Crystal  Space group  Functional  Result
orthorhombic Pt3Cu4Zn  Immm  r2SCAN meta-GGA  volume 13.2 Å³/atom
tetragonal Na3NpF8  I4/mmm  r²SCAN+U  average volume of sodium atoms by Bader partitioning 8.0 Å3; average volume of neptunium atoms by Bader partitioning 14.1 Å3; average volume of fluorine atoms by Bader partitioning 14.6 Å3
orthorhombic K4BaSi3O9  Ama2  r2SCAN meta-GGA  electric field gradient V_zz at Ba -7.37 ×10²¹ V/m²; Ba quadrupolar asymmetry parameter η_Q 0.19; magnitude of e²qQ/h at the Ba site 42.1 MHz; position of the highest-frequency peak in the barium NQR spectrum 21.2 MHz
triclinic Li2AgHgF6  P1  HSE06 hybrid DFT  maximum magnitude of the atomic-sphere moment μ(Ag) 0.62 μB
orthorhombic Li2PuO4  Pnma  r2SCAN meta-GGA  energy above hull (E_hull) 0.0 meV per atom; crystal binding energy relative to isolated atoms 5.09 eV/atom; ρ 6.73 g cm⁻³; energy of formation including the spin-orbit interaction -2.614 eV/atom
monoclinic NaAcSiSe4  P21/m  r²SCAN+rVV10  average volume of sodium atoms by Bader partitioning 10.8 Å3; average volume of actinium atoms by Bader partitioning 25.2 Å3; average volume of silicon atoms by Bader partitioning 7.9 Å3; average volume of selenium atoms by Bader partitioning 37.4 Å3
monoclinic Li6NiFe(CO3)2(PO4)2  Pm  r²SCAN+U  electron density-of-states effective mass 18 mₑ; 300 K effective density of conduction-band states N_C 1.9e+21 per cm³; energy of the next same-spin conduction band above the lowest conduction band 0.33 eV; valence-band hole effective mass 8.8 mₑ; hole density-of-states effective mass 9.3 mₑ; effective density of states in the valence band at 300 K 7.1e+20 per cm³
tetragonal Mg4IrGa  I4/mcm  r2SCAN meta-GGA  Ir 5d electron count per atom (filled states) 8.7; centre of gravity of the occupied Ir 5d states with respect to the Fermi energy -2.69 eV; Ga 4s electron count per atom (filled states) 1.5; centre of gravity of the occupied Ga 4s states with respect to the Fermi energy -7.00 eV; Ga 4p electron count per atom (filled states) 3.4; centre of gravity of the occupied Ga 4p states with respect to the Fermi energy -2.85 eV
hexagonal NbCrSi  P-62m  r2SCAN meta-GGA  average volume of niobium atoms by Bader partitioning 14.8 Å3; average volume of chromium atoms by Bader partitioning 11.8 Å3; average volume of silicon atoms by Bader partitioning 17.4 Å3
trigonal RaCd2P2  P-3m1  r²SCAN+rVV10  energy separation ΔE to the next valence band 0.00 eV
triclinic Li2Cu5Si4O14  P-1  r²SCAN+U  energy above hull (E_hull) 22 meV per atom; ρ 4.11 g cm⁻³
monoclinic LiCuPaS3  P21/m  r²SCAN shifted to the HSE06 gap  real part of the refractive index for E ∥ b at 589 nm 2.45; index of refraction at 31° to the a-axis for a wavelength of 589 nm 2.97; refractive index at 589 nm at 18° to the c axis 3.48
triclinic Ga2Br2Cl  P-1  r²SCAN + spin-orbit coupling  SOC-corrected r2SCAN band gap 1.93 eV
Ti5As3  Pnma  r2SCAN meta-GGA  density of states at the Fermi level 0.72 per eV per atom
tetragonal Sr2Mg3AgSn4  P-4m2  r2SCAN meta-GGA  volume 27.3 Å³/atom
rhombohedral Cs3K3HgCl8  R-3m  r²SCAN+rVV10  heat of formation -1.99 eV/atom